Calculated properties

crystal; symmetry; system; functional; remark; result
diffusion of O toward the bulk at the Al/Co-terminated CoAl(110) surface; -; the most weakly bound atom of an adsorbed layer of 4.4 O atoms/nm² (3 per cell), with the others left on the surface, from its most stable site on the surface to that up to 2.15 Å deep; RPBE on rescaled rev-vdW-DF2 geometries; "not checked against measurements; a lower route may have been missed; the saddle leads to a state with another adatom moved"; ZPE-uncorrected overall barrier 2.36 eV
wurtzite BeO; P63mc; Bi on Be's site; G0W0@r2SCAN + r2SCAN relaxation energies; "spin-orbit coupling matters here, and is left out; an unsure finite-size correction; the host's gap may be too narrow; not converged with the cell's size; not checked against measurements"; "(3+/2+) CTL above the VBM 1.65 eV; (2+/+) CTL above the VBM 2.63 eV; (2-/3-) CTL above the VBM 8.81 eV"
ring-opening reaction of cyclo[C(CH2CH3)(O)CHCCCH]* to adsorbed CH3CH2C(O)CHCCCH over Ir(100); -; -; rev-vdW-DF2; -; "C···C distance in the TS, breaking bond 2.27 Å; magnitude of the TS imaginary frequency with the slab atoms held fixed 394 cm-1; net adsorbate charge at the transition state from Bader analysis -0.73 e; ZPE correction to Ea,fwd -0.09 eV"
α-quartz SiO2(0001) with 9.7 geminal silanols per nm²; -; etch step (*O)2SiF2 + HF(g) + NH3(g) → (*O)SiF3 + *OH + NH3(g) (HF breaking the Si-O back bond, with NH3 as the proton's relay), 1.44 nm² cell; r2SCAN+rVV10; the saddle covers only a later part of the step; "Si-F separation at the saddle point (bond formed in the reaction) 1.63 Å; N-H separation at the saddle point (bond formed in the reaction) 1.02 Å; O-H separation at the saddle point (bond formed in the reaction) 1.14 Å; F-H separation at the saddle point (bond broken in the reaction) 2.61 Å; N-H separation at the saddle point (bond broken in the reaction) 1.42 Å; Si-O separation at the saddle point (bond broken in the reaction) 1.98 Å"